First-principles data

We ran RPBE at r2SCAN's lattice on a pair made of O-site N and an interstitial H atom (N(O)–H(i)) in IGZO (space group P2/m) (Ga and Zn ordered in rows, charge 0, Cs symmetry, local vibrational mode: the highest of 3, mainly a stretch of N-H) and found that its wave number within the harmonic approximation is 3433 cm^-1.
We ran PBEsol ΔSCF on HSE06 geometries on an O atom (bonded to 1 H at 0.98 Å and 2 Al at 1.78 to 1.87 Å; bonded to the added H; 2.4 Å into the amorphous Al2O3 from the interface) at an O vacancy with added 2 H (charge +4; 1.1 Å into the amorphous Al2O3 from the interface) in a stack of non-crystalline Al2O3 layer over a non-crystalline InGa3Zn2O8 underlayer (remark: atoms' shifts narrowly missed their lab check; one small model of the interface; includes a wider rearrangement of the stack; atoms move off their sites; the passivant doesn't stay bonded at the defect; includes this model's interface dipole) and found that its O 1s CLS vs. mean BE inside defect-free a-InGa3Zn2O8 is 3.32 eV, its initial-state term of the O 1s XPS chemical shift, measured from the mean peak position within the amorphous InGa3Zn2O8 layer of the model without the defect is 1.83 eV and its O 1s binding energy shift arising from final-state effects, relative to the average line inside the amorphous InGa3Zn2O8 in the absence of the defect is 1.49 eV.
We ran B3LYP-D4/C-PCM on the second transition state in the aqueous cleavage of the Si-O bond of Si(OH)3-OHf(OH)3 (a cluster model of a silicate of Hf) by F⁻ (3 further explicit waters, etchant at 1 mol/L, associative path; at this point: Si-O breaks) and found that its length of the Si–O bond to the leaving group is 2.235 angstrom and its imag. freq. (abs. value) is 170 cm^-1.
We ran transition-state theory on rev-vdW-DF2//r2SCAN+rVV10 on the reaction Si3H8 → SiH2(SiH3)* + SiH3* (opening one of the surface's Si-O bonds) on dried a-SiO2 with strained, exposed Si sites and 1.4 free OH/nm² (1.45 nm² cell, gas at 10 Pa) (remark: this method missed its lab check on sticking probabilities; one patch of a glass that a learned potential made; the slab has a lower form; with estimated vibrations) and found that its lg(r_net / s⁻¹) per site, competing pathways excluded, T = 150 °C is -9.0, its lg(r_net / s⁻¹) per site, competing pathways excluded, T = 250 °C is -7.5, its lg(r_net / s⁻¹) per site, competing pathways excluded, T = 350 °C is -6.5 and its lg(r_net / s⁻¹) per site, competing pathways excluded, T = 450 °C is -6.2.